Simulation summary

Task: estimate the r2SCAN result for Ta2V3Si (P63/mmc).
Answer: formation energy -0.4 eV per atom

Task: estimate the r2SCAN result for MnNiSn (F-43m).
Answer: formation energy -0.2 eV per atom

Task: estimate the r2SCAN result for TaZnAl (Imma).
Answer: formation energy -0.3 eV per atom

Task: estimate the r2SCAN result for tetragonal AuPt₃Sr₂Zn₄ (P-4m2, #115).
Answer: formation energy -0.7 eV per atom

Task: estimate the r²SCAN+rVV10 result for Pb2CdBr6 (P-3).
Answer: formation energy -1.0 eV per atom

Task: estimate the r2SCAN result for tetragonal BiO₄Y (I4₁/a, #88).
Answer: formation energy -2.2 eV per atom

Task: estimate the r2SCAN result for monoclinic CsNaO₃Pu (P2₁/m, #11).
Answer: formation energy -2.5 eV per atom

Q: What does r²SCAN+rVV10 give for tetragonal HgLi₂Se₄Sn (I-42m, #121)?
A: The formation energy is -0.8 eV per atom.

Task: estimate the r²SCAN+rVV10 result for orthorhombic Br₂HfN₂Ti (Pmm2, #25).
Answer: formation energy -1.8 eV per atom

Q: What does r2SCAN give for BaPt2InSn (P4/nmm)?
A: The formation energy is -0.8 eV per atom.

Q: What does r2SCAN give for Ba2AcNpO6 (P21/c)?
A: The formation energy is -3.4 eV per atom.

Task: estimate the r2SCAN result for hexagonal indium(III) phosphite (In₂(HPO₃)₃) (P6₃/m, #176).
Answer: formation energy -1.8 eV per atom

Task: estimate the r2SCAN result for orthorhombic Al₂CaF₂O₈Sr₅ (Fmm2, #42).
Answer: formation energy -3.4 eV per atom

Q: What does r2SCAN give for orthorhombic FeSi₂Ti (Immm, #71)?
A: The formation energy is -0.6 eV per atom.

Q: What does r²SCAN+rVV10 give for triclinic HI₆Ta (P-1, #2)?
A: The formation energy is -0.4 eV per atom.

Task: estimate the r2SCAN result for tetragonal AcKO₄Ti (P4/nmm, #129).
Answer: formation energy -3.2 eV per atom

Task: estimate the r2SCAN result for SrNbRuAs2 (I-4m2).
Answer: formation energy -0.8 eV per atom

Task: estimate the r²SCAN+rVV10 result for RbAuI2Cl2 (P21/c).
Answer: formation energy -0.8 eV per atom

Q: What does r2SCAN give for cubic InLi₂Mg (Fm-3m, #225)?
A: The formation energy is -0.3 eV per atom.

Task: estimate the r2SCAN result for orthorhombic caesium auride (CsAu) (Cmcm, #63).
Answer: formation energy -0.4 eV per atom

Task: estimate the r2SCAN result for tetragonal LaNb₂Ru₂ (I4/mmm, #139).
Answer: formation energy -0.2 eV per atom

Task: estimate the r²SCAN+U result for monoclinic As₂MnNaO₇ (C2, #5).
Answer: formation energy -1.7 eV per atom

Q: What does r²SCAN+U+rVV10 give for triclinic Co₅MgMnO₁₂ (P1, #1)?
A: The formation energy is -1.3 eV per atom.

Q: What does r²SCAN+rVV10 give for tetragonal mercury monobromide (HgBr) (I4/mmm, #139)?
A: The formation energy is -0.5 eV per atom.
Experimentally, it has a formation enthalpy of -24.7 kcal/mol (298 K).